Calculated properties

| formula | space group | system | theory | remark | result |
|---|---|---|---|---|---|
| OH-terminated amorphous SiO₂ (4.1 OH nm⁻²) | - | reaction Ru(acac)2(CO)2 → Ru(acac)2(CO)* + CO (Ru(acac)2(CO)2 = bis(acetylacetonato)dicarbonylruthenium) at a full inhibitor layer of acetic acid (bound by AcOH + OH* → C2H3O2* + H2O; 3.4 per nm²), slab cell with a surface area of 1.45 nm² | r2SCAN+rVV10 | an unconfirmed saddle; one patch of a glass that a learned potential made; the slab has a lower form | r‡(Ru–O) for the reacting atoms 3.03 Å; r‡(Ru–C) for the reacting atoms 2.98 Å |
| an isolated pair of neutral Sr and Re atoms | - | lowest electronic state found, the interaction energy over the bare nuclei's repulsion | scalar-relativistic r2SCAN | not checked against measurements; lacks spin-orbit coupling, which matters here | screening function at an interatomic distance of 1.1 Å 0.00383; screening function at an interatomic distance of 1.2 Å 0.00265; screening function at an interatomic distance of 1.3 Å 0.00184; screening function at an interatomic distance of 1.4 Å 0.00126; screening function at an interatomic distance of 1.5 Å 0.000842; screening function at an interatomic distance of 1.6 Å 0.000555 |
| amorphous In-Ga-Zn-O (In:Ga:Zn = 2:1:1) | - | In atom (with a share of the trapped electrons; neighbours O at 2.12, 2.20, 2.27, 2.31 and 2.48 Å; nearest metal In at 2.91 Å; 4.33 Å from the defect) at interstitial H (charge -1; as a hydroxyl; nearest metals Zn at 2.1 Å, Zn at 2.3 Å, Ga at 2.3 Å, In at 2.7 Å and In at 3.0 Å) | r2SCAN | not checked against measurements; a learned potential made the glass; it may ionize in a larger cell; metals trap two of the electrons, and in HSE06 such forms are almost never as stable as charge +1; without the cell's charged background, about 0.2 eV higher per unit of positive charge; with the core hole its sign may differ | initial-state In 1s core-level binding energy shift relative to the In average in the defect-free film -0.08 eV; initial-state indium 1s core-electron binding energy minus that of the same atom without the defect -0.18 eV |
| monoclinic P21/c HfO₂ with 3.12% Si substitution on the cation sublattice and 1.56% uncompensated vacancies on the O sublattice | - | fully relaxed, single Hf₃₁SiO₆₃ SQS | r2SCAN+rVV10 | - | effective coordination number of silicon 3.0; average bond length lav of Si 1.722 Å; effective coordination number of hafnium 6.6; average bond length lav of Hf 2.121 Å; effective coordination number of oxygen 3.3; average bond length lav of O 2.108 Å |
| breakdown of SiH₃SiHSiH₃ already adsorbed on Co/Si-terminated CoSi₂(110) into SiH₃SiH* and SiH₃* | - | - | r2SCAN+rVV10//rev-vdW-DF2 | the same calculation in rev-vdW-DF2 missed its lab check; an adsorbate has partly split; the barrier may be far too high, as the path may not begin at the reactant's lowest pose; no saddle, as the path falls straight to the products | maximum energy along the proposed reaction path, relative to the adsorbed reactant 0.87 eV |
| gas-phase reaction Al(MeCp)I2 → AlI2 + MeCp | - | - | rev-vdW-DF2//PBE0-D3(BJ) | not checked against measurements | molar reaction enthalpy at 298 K 282.8 kJ/mol |
| amorphous InGaZnO4 of low density (5.24 g/cm³) | - | O atom (of a hydroxyl; neighbours In at 2.14 Å (which has 5 O), In at 2.16 Å (5 O), Zn at 2.26 Å (5 O); H at 0.984 Å; 0.98 Å from the defect) at interstitial H (charge +1; as a hydroxyl; nearest metals In at 2.6 Å, Zn at 2.6 Å, Ga at 2.7 Å, In at 2.8 Å and Zn at 2.8 Å) | r2SCAN with half a core hole | such values missed their lab check; a learned potential made the glass | O K-edge XAS onset shift vs. the same atom in the defect-free structure 2.57 eV; shift in the center of gravity of the O K-edge absorption relative to the same atom without the defect 1.38 eV |
| wurtzite GaN | P63mc | Fe on Ga's site, charge -1, spin 2, about Cs symmetry, nucleus: Ga with 4 N at 1.92 to 1.96 Å, 3.15 Å from the atom with the most spin | HSE06 | - | ⁶⁹Ga quadrupole coupling constant -10.1 MHz; electric field gradient asymmetry parameter 0.07; net unpaired spin inside the atomic Voronoi polyhedron 0.006 electrons; s contribution to the site's PAW-sphere spin magnetisation 0.002 electrons; atomic p spin population ρp (PAW sphere) 0.003 electrons; d contribution to the site's PAW-sphere spin magnetisation 0.002 electrons |